LDA predicts that the (100) facet of Cu1 Ni1 Si2 Y1 [I4̄m2] (11.8 Å slab) (remark: doubtful: it includes the strain energy of another functional's geometry) has a specific surface energy of 2.1 J/m^2.